DFT results

At the BEEF-vdW on rescaled rev-vdW-DF2 geometries level, the Cu_Sc defect 2.6 Å beneath the Al/Sc-terminated (111) surface of Al3Sc (remark: the same calculation in rev-vdW-DF2 missed its lab check on pure metals) shows a substitution energy (Cu taken from solid Cu, Sc returned to solid Sc) of 1.99 eV and a segregation energy (from the like site 4.9 Å deep, negative if this site is favored) of -0.49 eV.
At the RPBE on rescaled rev-vdW-DF2 geometries level, Si in place of one Ti atom 1.0 Å below the Si-terminated C54-TiSi2(111) surface (axes a < b < c) (remark: the same calculation in rev-vdW-DF2 missed its lab check on pure metals; the clean surface is partly reconstructed; a whole plane shifted sideways, so it may depend on the slab's size) shows a substitution energy (Si taken from solid Si, Ti returned to solid Ti) of 2.55 eV and a segregation energy (from the like site 4.7 Å deep, negative if this site is favored) of -1.40 eV.
According to r2SCAN+rVV10 on rescaled rev-vdW-DF2 geometries, Ge in place of one Ir atom 0.8 Å below the Si-terminated IrSi(011) surface (axes b < a < c, Ge relaxes off the site) (remark: the same calculation in rev-vdW-DF2 missed its lab check on pure metals; metastable, as the impurity lies lower away from the site) has a substitution energy (Ge taken from solid Ge, Ir returned to solid Ir) of 0.94 eV.
According to rev-vdW-DF2, the Ag_Ta defect 4.6 Å below the Ta(110) surface (remark: this method missed its lab check on pure metals) has a substitution energy (Ag taken from solid Ag, Ta returned to solid Ta) of 0.66 eV.
According to RPBE on rescaled rev-vdW-DF2 geometries, the Si-terminated (112) slab of tetragonal WSi2 with Mg substituted at one Si site 4.4 Å below the surface (remark: the same calculation in rev-vdW-DF2 missed its lab check on pure metals) has a substitution energy (Mg taken from solid Mg, Si returned to solid Si) of 1.51 eV.
According to RPBE on rescaled rev-vdW-DF2 geometries, F substituting for one Sc atom at a depth of 2.6 Å in Sc-terminated ScSi(010) (axes c < a < b, F relaxes off the site) (remark: the same calculation in rev-vdW-DF2 missed its lab check on pure metals) has a substitution energy (F taken from gaseous HF minus ½ H2, Sc returned to solid Sc) of 2.49 eV and a segregation energy (from the like site 4.8 Å deep, negative if this site is favored) of -0.09 eV.
According to r2SCAN+rVV10 on rescaled rev-vdW-DF2 geometries, the S_W defect 3.1 Å below the W(100) surface (remark: the same calculation in rev-vdW-DF2 missed its lab check on pure metals) has a substitution energy (S taken from gaseous H2S minus H2, W returned to solid W) of 2.48 eV and a segregation energy (from the like site 4.6 Å deep, negative if this site is favored) of -0.74 eV.
At the rev-vdW-DF2 level, one Ti solute atom at a top-plane substitutional site of the Ru(10-15) stepped surface (remark: this method missed its lab check on pure metals) shows a substitution energy (Ti taken from solid Ti, Ru returned to solid Ru) of -1.66 eV and a segregation energy (from the like site 3.9 Å deep, negative if this site is favored) of -0.44 eV.
At the PBEsol on r2SCAN geometries level, Nb-site Ru in amorphous NbN (mean over sites) (remark: not checked against measurements; a learned potential made the glass) shows a substitution energy (against bulk Ru and bulk Nb) of 2.59 eV.
At the rev-vdW-DF2 level, Ge substituting for one Si atom at a depth of 4.2 Å in Si-terminated TaSi2(10-12) (remark: this method missed its lab check on pure metals) shows a substitution energy (Ge taken from solid Ge, Si returned to solid Si) of 0.46 eV.
According to rev-vdW-DF2, Mg in place of one Si atom 0.6 Å below the Ni-terminated δ-Ni2Si(100) surface (axes b < a < c) (remark: this method missed its lab check on pure metals; the clean slab may be magnetic) has a substitution energy (Mg taken from solid Mg, Si returned to solid Si) of 1.30 eV.
According to BEEF-vdW on rescaled rev-vdW-DF2 geometries, Sn in place of one Al atom 4.1 Å below the Al/Co-terminated CoAl(110) surface (remark: the same calculation in rev-vdW-DF2 missed its lab check on pure metals) has a substitution energy (Sn taken from solid α-Sn, Al returned to solid Al) of 2.00 eV.